| Crystal | Case | Functional | Remark | Activation barrier from reactants adsorbed at infinite separation [eV] |
|---|---|---|---|---|
| surface reaction N(CH3)2(ads) + HCOOH(ads) → HN(CH3)2(ads) + HCOO(ads) on Mo(321) | - | rev-vdW-DF2 | this method missed its lab check | 1.00 |
| the reaction dmbd* + O* → CH3C(CH)C(CH2)CH3* + OH* on Ru(10-15) | dmbd: 2,3-dimethylbutadiene | r²SCAN+rVV10//rev-vdW-DF2 | the same calculation in rev-vdW-DF2 missed its lab check | 1.86 |